Compound	Case	Functional	Remark	Fermi level above the amorphous InGaZn4O7 VBM at which charge states +4 and +3 have equal formation energy [eV]	E_CBM(a-InGaZn4O7) − ε(+4/+3) [eV]	Fermi level above the amorphous HfO2 VBM at which charge states +4 and +3 have equal formation energy [eV]	E_CBM(a-HfO2) − ε(+4/+3) [eV]	Fermi level above the amorphous InGaZn4O7 VBM at which charge states +3 and -1 have equal formation energy [eV]	E_CBM(a-InGaZn4O7) − ε(+3/-1) [eV]
N on O's site near the interface of amorphous HfO2 on amorphous InGaZn4O7	2.9 Å into the amorphous InGaZn4O7 from interface 2, at a site bonded to 1 Ga + 3 Zn	hybrid DFT (HSE06)	one site in one model; the glass itself may hold the carrier; includes a wider rearrangement of the stack; not converged with the cell's size; its depth differs with its charge; this method missed its lab check	2.07	0.40	2.10	3.46	2.19	0.28